DFT results

Compound; Space group; System; Theory; Remark; Result
Y11In6Ge4; I4/mmm; (001) surface, ending in Ge over YIn4; r²SCAN; -; work function 3.68 eV
hexagonal Mn3Sn; P63/mmc; dilute Bi solute; r²SCAN; "it replaces Sn; with a chemical potential of -0.16 eV for the replaced atom"; E_sol relative to the pure solute element 0.69 eV
Cs2GeCl6; Fm-3m; O on Cl's site; r2SCAN+rVV10 with HSE06 band edges; -; "unpaired electron count at charge +1 0.00; unpaired electron count at charge 0 1; unpaired electron count at charge -1 0.00"
(001)-oriented EuGa surface; C2/m, no. 12; top layer Eu, then Eu and 2 Ga; r²SCAN; -; work function 2.69 eV